Computed values

vanadium nickel silicide (VNiSi) in No. 216; PBEsol (remark: without LO-TO splitting); highest-frequency Γ mode without LO–TO splitting: 337 cm⁻¹
cesium strontium aluminum germanide (CsSrAl7Ge) in No. 99; PBEsol (remark: doubtful: it includes the strain energy of another functional's geometry); formation energy from the elements: -0.08 eV/atom
HgBa2Ca2Cu3O8 in P4/mmm; PBEsol; cell length a: 3.841 Å; c: 15.96 Å; ρ: 6.163 g cm⁻³; ⟨dNN⟩: 2.102 Å; shortest Ba–X distance (X in the first shell): 2.719 Å; first-shell Ba bond distance (max.): 2.875 Å [lab value: a = 3.85, c = 15.85 Å]
Al4SbAs3 in P-43m; PBE; calculated Eg^dir: 0.760 eV
barium lanthanum ruthenium oxide (Ba2LaRuO6) in No. 148; PBEsol (remark: not the ground state); cell length a: 6.049 Å; c: 14.50 Å; ρ: 6.620 g cm⁻³; ⟨dNN⟩: 2.147 Å
cadmium dichloride, nanosheet; PBEsol; CBM depth below vacuum: 3.95 eV
cobalt nickel silicide (CoNi4Si10) in No. 71, -2% biaxial strain in the (100) plane; r2SCAN; density of states within about 0.4 eV of the Fermi energy: 0.175 states/eV per atom; total energy per atom referenced to zero strain: 10.36 meV/atom; average of the two in-plane principal stresses (tension taken as positive): -6.611 GPa
TaSiC2 in P63mc; PBE; mean atomic volume: 12.4 Å³/atom